{"compound": "MoGe", "space_group": "Pnma", "method": "BLYP", "remark": "doubtful: it includes the strain energy of another functional's geometry", "E_form [eV/atom]": 0.16}